DFT results

Crystal, Symmetry, System, Functional, Remark, Result
In2GaSb3, C2/m, "Sn_Ga, substitution level 1/4", TM, -, DOS near EF (about ±0.4 eV) 0.379 states/eV per atom
YIr2O6, P-31m, "(11-20) face, 5.2 Å thick", r2SCAN, not the ground state, maximum atom-resolved spin moment 0.649 μB
Mo2Se3Te, -, sheet, PBEsol, doubtful, EA 4.03 eV
CrAl4, I4/m, "(110) face, 9.1 Å thick", HSE06, -, calculated VBM–CBM gap 0.00 eV